First-principles data

Compound & Space group & System & Method & Theoretical energy gap [eV] \\
\hline
SnSi$_2$O$_6$ & C222, orthorhombic & 67% unlike-species pairs, C222 ordering & HSE06 & 5.2 \\
PbCdSn$_2$S$_4$ & Imma, orthorhombic & in the PbCdSn$_2$Se$_4$ lattice & HSE06 & 0.4 \\